Q: What does MACE-MPA-0 (machine-learned potential) give for hafnium diphosphide (space group P6/mmm) (remark: without LO-TO splitting)?
A: The highest zone-center phonon frequency is 273 cm-1.

Task: estimate the DFT-r2SCAN result for beta-tin (space group I41/amd) (+0.8% equibiaxial strain in (001)) (remark: doubtful).
Answer: energy relative to the unstrained cell 1.071 meV/atom